Ac4O5Te [P-3m1] / HSE06 / formation energy per atom: -3.20 eV per atom
barium tin sulfide (BaSn2S5) [Pccn] / r²SCAN+rVV10 / net magnetic moment μ: 0.00 μ_B/atom
sodium barium chloride (NaBa3Cl7) [P63] / r²SCAN+rVV10 (remark: without LO-TO splitting) / ω_max(Γ): 276 cm^-1
magnesium indium nitride (Mg3In2N4) [C2] / r2SCAN / ρ_calc: 4.70 g cm⁻³ / formation energy with respect to competing phases: 172 meV/atom / crystal binding energy relative to isolated atoms: 3.62 eV per atom
Cs3TlF6 [Fm-3m] / HSE06 / calculated smallest direct band-gap energy Eg,dir: 6.06 eV
Ba2CaBr3Cl3 [P-62m] / r²SCAN+rVV10 (remark: without LO-TO splitting) / ω_max(Γ): 185 cm^-1
CsTiF5 [P4/mmm] / PBEsol / electronic dielectric constant: 2.31 / frequency of the softest optical mode at the Brillouin-zone center: 26 cm^-1 / highest zone-centre vibrational frequency including the LO shift: 716 cm^-1 / static birefringence Δn(0): 3.42 / ω_min of the polar optical modes: 62 cm^-1
ordered Sn0.5Si0.5O2 [I41/amd] / HSE06 / formation energy per atom: -2.13 eV per atom